Simulation summary

ωB97M-V//ωB97X-D3(BJ) predicts that the dissociation of GaH(NH3)⁺ into GaH and NH3⁺ in the gas phase (remark: not checked against measurements) has a 0 K dissociation energy of 3.47 eV.

ωB97M-V//ωB97X-D3(BJ) predicts that the gas-phase dissociation Mo(NtBu)Cl2⁺ → MoCl2⁺ + NtBu (remark: not checked against measurements) has a 0 K dissociation energy of 5.50 eV.